Simulation summary

Task: estimate the DFT-PBEsol result for CoFe2O4 (Fd-3m) (-1% biaxial strain in the (001) plane).
Answer: D_calc 6.020 g/cm^3, ⟨d_NN⟩ 1.898 Å, shortest Co nearest-neighbour distance 1.888 Å, maximum first-shell bond length around cobalt 1.888 Å and strain perpendicular to the (001) plane 1.390 %
Measurements on unstrained CoFe2O4 (inverse spinel, Fd-3m) find a density of 5.29 g/cm³ (298 K, X-ray density).